Calculated properties

With r²SCAN, we obtain for CsAuSe2O8 (No. 2) a directional harmonic mean hole mass ⟨1/mh*⟩⁻¹ of 2.690 m₀.
With r²SCAN, we obtain for LuAgSSe (No. 166) a frequency of the lowest Γ-point optical mode (negative values denote imaginary frequencies) of 48.15 1/cm.